beta-gallium oxide, vanadium replacing gallium, q = +2 defects on Ga(oct) sites at 1E20/cm³, excl. free-carrier scattering
functional: HSE06 (partly with r²SCAN force constants) + T-matrix and Boltzmann transport
remark: the same calculation in r2SCAN missed its lab check on dopants that give free carriers; the defect's scattering is probably a little low; the change in the bonds probably reaches beyond the atoms calculated; the longest shear waves are probably too slow
mean defect-induced phonon scattering rate at 1 THz: 1.5 ns⁻¹

zincblende Ge0.5Si0.5, nitrogen interstitial defect, ordered model, q = +1, n_def = 1×10²⁰ cm⁻³, without phonon-carrier scattering
functional: r²SCAN + T-matrix and Boltzmann transport
remark: this method missed its lab check on dopants that give free carriers; rough, as its electronic state depends on the k-points; the real, disordered material conducts heat much less well
mean defect-induced phonon scattering rate at 0.5 THz: 0.061 ns⁻¹
mean defect-induced phonon scattering rate at 1 THz: 1.7 ns⁻¹
mean defect-induced phonon scattering rate at 1.5 THz: 72 ns⁻¹
mean defect-induced phonon scattering rate at 2 THz: 37 ns⁻¹
mean defect-induced phonon scattering rate at 3 THz: 64 ns⁻¹
mean defect-induced phonon scattering rate at 4 THz: 62 ns⁻¹

β-silicon nitride [P6_3/m], phosphorus interstitial defect, 1 × 10²⁰ cm⁻³ defects in the +2 charge state, 1 unpaired electron each, excluding scattering by free carriers
functional: r²SCAN + T-matrix and Boltzmann transport
remark: this method missed its lab check on dopants that give free carriers; the defect's scattering is probably a little low; leaves out scattering by the defect's spin or reorientation; this method makes the pure crystal's conductivity far too high
mean defect-induced phonon scattering rate at 2 THz: 1.2 ns⁻¹
mean defect-induced phonon scattering rate at 3 THz: 18 ns⁻¹
mean defect-induced phonon scattering rate at 4 THz: 110 ns⁻¹
mean defect-induced phonon scattering rate at 6 THz: 77 ns⁻¹
mean defect-induced phonon scattering rate at 8 THz: 110 ns⁻¹
mean defect-induced phonon scattering rate at 12 THz: 96 ns⁻¹

C [Fd-3m], W on C's site, charge +2, W relaxed off the site, no free-carrier scattering, 1e20 defects/cm³
functional: PBEsol (partly with r²SCAN force constants) + T-matrix and Boltzmann transport
remark: the same calculation in r2SCAN missed its lab check on dopants that give free carriers; from a small supercell, whose images affect the defect strongly
mean defect-induced phonon scattering rate at 4 THz: 39 ns⁻¹
mean defect-induced phonon scattering rate at 6 THz: 1200 ns⁻¹
mean defect-induced phonon scattering rate at 8 THz: 150 ns⁻¹
mean defect-induced phonon scattering rate at 12 THz: 96 ns⁻¹
mean defect-induced phonon scattering rate at 16 THz: 190 ns⁻¹
mean defect-induced phonon scattering rate at 24 THz: 180 ns⁻¹

wurtzite GaN [P63mc], Cu on Ga's site, neutral, 2 unpaired electrons, 1e20 defects/cm³
functional: HSE06 (partly with r²SCAN force constants) + T-matrix and Boltzmann transport
remark: the same calculation in r2SCAN missed its lab check; leaves out scattering by the defect's spin or reorientation; rough, as its electronic state depends on the k-points
mean defect-induced phonon scattering rate at 1 THz: 0.27 ns⁻¹
mean defect-induced phonon scattering rate at 1.5 THz: 1.5 ns⁻¹
mean defect-induced phonon scattering rate at 2 THz: 5.5 ns⁻¹
mean defect-induced phonon scattering rate at 3 THz: 43 ns⁻¹
mean defect-induced phonon scattering rate at 4 THz: 64 ns⁻¹
mean defect-induced phonon scattering rate at 6 THz: 40 ns⁻¹